Calculated properties

CdMg3S3Te (P3m1), +2% biaxial strain in the (0001) plane, other dimensions held
functional: HSE06@PBE
calculated band gap: 1.7 eV